First-principles data

Calculations on a Ga atom (bonded to 4 O; 3.11 Å from the defect) at an O vacancy (charge 0; the missing O was bonded to 2 In and 1 Zn; nearest metals In at 1.8 Å, Zn at 2.1 Å, In at 2.5 Å, Ga at 3.1 Å and Ga at 3.6 Å) in amorphous InGaZnO4 with a low mass density of 5.24 g cm⁻³ with r²SCAN (remark: not checked against measurements; a learned potential made the glass; with the core hole its sign may differ) yield an initial-state ΔBE(Ga 1s) vs. the Ga mean in the defect-free film of -0.45 eV and an initial-state contribution to the Ga 1s binding energy shift, referenced to the same atom with no defect present of 0.18 eV. Calculations on a Ga atom (with a share of the trapped electrons; neighbours O at 1.89, 1.89 and 1.92 Å; nearest metal Ga at 2.44 Å; 2.37 Å from the defect) at interstitial H (charge -1; as a hydroxyl; nearest metals Ga at 2.4 Å, Ga at 2.5 Å, Ga at 2.5 Å, Ga at 2.6 Å and Ga at 2.7 Å) in glassy Ga2O3 with r²SCAN (remark: not checked against measurements; a learned potential made the glass; metals trap two of the electrons, and in HSE06 such forms are almost never as stable as charge +1; includes a lasting rearrangement of the glass; without the cell's charged background, about 0.2 eV higher per unit of positive charge; with the core hole its sign may differ) yield an initial-state ΔBE(Ga 1s) vs. the Ga mean in the defect-free film of 0.01 eV and an initial-state contribution to the Ga 1s binding energy shift, referenced to the same atom with no defect present of -0.18 eV. Calculations on a Ga atom (bonded to 4 O; to 5 O without the defect; 2.36 Å from the defect) at an O vacancy (charge 0; the missing O was bonded to 1 In and 3 Ga; nearest metals Ga at 1.4 Å, Ga at 1.5 Å, Ga at 2.4 Å, In at 2.4 Å and Ga at 3.2 Å) in In-Ga-Zn oxide (amorphous, 1:3:2 metal atomic ratio) with r²SCAN (remark: not checked against measurements; a learned potential made the glass; with the core hole its sign may differ) yield an initial-state ΔBE(Ga 1s) vs. the Ga mean in the defect-free film of 0.46 eV and an initial-state contribution to the Ga 1s binding energy shift, referenced to the same atom with no defect present of 0.26 eV.